Q: What does PBEsol give for an individual Re atom on the (111) surface of Pd (remark: functionals disagree on its spin)?
A: The d_min(adatom–Pd) at the saddle point of the lowest-energy hopping path is 2.29 angstrom, the vertical distance above the clean surface's outermost atom at the saddle of the minimum-barrier hop is 1.48 angstrom, the QTAIM (Bader) charge at the saddle point of the lowest-barrier hop is 0.52 e and the adatom local spin magnetic moment, magnitude, by Hirshfeld analysis at the saddle of the minimum-barrier hop is 1.44 μB.